Computed values

| Formula | System | Functional | Quadrupole coupling eQVzz/h of ²⁷Al [MHz] | Net spin on the atom (in its Voronoi cell) [electrons] |
|---|---|---|---|---|
| α-Al2O3 | (N_O + N_O) complex, charge +2, spin 1, about C1 symmetry, nucleus: Al with 5 O at 1.85 to 1.97 Å and 1 N at 2.01 Å, 2.79 Å from the atom with the most spin | DD-PBE0 on HSE06 geometries | 3.59 | 0.035 |